{"formula": "NiAs-type CrSb", "sg": "P63/mmc", "case": "+1% uniaxial strain along [11-20]", "xc": "PBE+rVV10L", "magnetic moment per atom [μB/atom]": 1.4}
{"formula": "Ga₂Al₂SiO₈", "sg": "C2/m, monoclinic", "case": "under biaxial strain of +1.6% in the (001) plane", "xc": "DFT-PBE", "E(ε) − E(0) [meV atom⁻¹]": 5.314, "average in-plane stress (tensile positive) [GPa]": 5.414}
{"formula": "MnH₂O₂", "sg": "P3̄m1, trigonal", "case": "at the lattice parameters of MgH₂O₂", "xc": "DFT (LDA)", "remark": "doubtful", "direction-averaged hole mass mh (harmonic mean) [m0]": 1.505}
{"formula": "Sc₄GeTe₇", "sg": "P3̄m1, trigonal", "xc": "vdW-DF-cx", "theoretical direct band gap [eV]": 1.062}